We ran DFT-r2SCAN on MgCd2Bi2 (P-3m1) and found that its formation energy per atom is -0.1 eV/atom.
We ran r2SCANh on Li6NCl3 (R3m) and found that its formation energy per atom is -1.4 eV/atom.
When La2InGe2 (P4/mbm) is calculated with DFT-r2SCAN, the formation energy per atom is -0.9 eV/atom.
When CuMn7O12 (P1) is calculated with DFT-r2SCAN, the formation energy per atom is -1.9 eV/atom.
When Tl3V2Br9 (P-3m1) is calculated with r2SCAN+U+rVV10, the formation energy per atom is -1.0 eV/atom.
We ran DFT-r2SCAN on KLi2BaTe4 (I4mm) and found that its formation energy per atom is -1.2 eV/atom.
We ran DFT-r2SCAN on LiVF3 (R-3m) and found that its formation energy per atom is -2.6 eV/atom.
When SbICl2 (Pnma) is calculated with r2SCAN+rVV10, the formation energy per atom is -0.8 eV/atom.
We ran DFT-r2SCAN on Os3Ge4As3 (I4mm) and found that its formation energy per atom is -0.1 eV/atom.
When NdZnPO (R-3m) is calculated with DFT-PBE, the formation energy per atom is -1.8 eV/atom.
We ran DFT-PBE on CeRu2Ag (P4/mmm) and found that its formation energy per atom is -0.1 eV/atom.
We ran DFT-r2SCAN on MgMn6Ge6 (P6/mmm) and found that its formation energy per atom is -0.1 eV/atom.
When CaLuRh3Si (R3m) (nonmagnetic calculation) is calculated with DFT-r2SCAN, the formation energy per atom is -0.9 eV/atom.
When α-NaFeO2-type KBiS2 is calculated with DFT-r2SCAN, the formation energy per atom is -0.9 eV/atom.
We ran DFT-PBE on W9P (P4/nmm) and found that its formation energy per atom is 0.0 eV/atom.
When Cs3ZnCl5 (I4/mcm) is calculated with DFT-PBE, the formation energy per atom is -1.8 eV/atom.
When Cs2Mg2FeTe4 (Ibam) is calculated with DFT-PBE, the formation energy per atom is -0.8 eV/atom.
When Mg2Cr5S7 (P1) is calculated with DFT-r2SCAN, the formation energy per atom is -1.1 eV/atom.
When Th2Fe2Si2C (C2/m) is calculated with DFT-r2SCAN, the formation energy per atom is -0.5 eV/atom.
We ran DFT-r2SCAN on Ca2Ir3Al (R-3m) and found that its formation energy per atom is -0.6 eV/atom.
We ran DFT-r2SCAN on Li2CdGe (P-3m1) and found that its formation energy per atom is -0.3 eV/atom.
We ran DFT-r2SCAN on Ba2ZnReO6 (Fm-3m) and found that its formation energy per atom is -2.4 eV/atom.
When LiMnVO4 (Cmcm) is calculated with DFT-r2SCAN, the formation energy per atom is -2.4 eV/atom.
We ran r2SCAN+rVV10 on PbIn2Te4 (P-3m1) and found that its formation energy per atom is -0.4 eV/atom.
When Ti2MnAl (F-43m) is calculated with DFT-PBEsol, the formation energy per atom is -0.2 eV/atom.
We ran DFT-r2SCAN on SnReF8 (P4/mmm) and found that its formation energy per atom is -2.4 eV/atom.
When monoclinic HoO(OH) is calculated with r2SCAN+rVV10, the formation energy per atom is -2.9 eV/atom.
We ran r2SCAN+U on ZnFeGaO4 (Imma) and found that its formation energy per atom is -1.9 eV/atom.
We ran r2SCAN+U on NiCr2O4 (Imma) and found that its formation energy per atom is -2.0 eV/atom. As measured, NiCr2O4 (phase not stated) has a formation enthalpy of -1392 kJ/mol (298 K).
We ran DFT-r2SCAN on PaCoGe (C2/m) and found that its formation energy per atom is -0.6 eV/atom.
When Ta4Be2C3N3 (R-3m) is calculated with DFT-r2SCAN, the formation energy per atom is -0.8 eV/atom.
When Ba2EuI4Cl2 (C2/c) is calculated with DFT-PBE, the formation energy per atom is -2.0 eV/atom.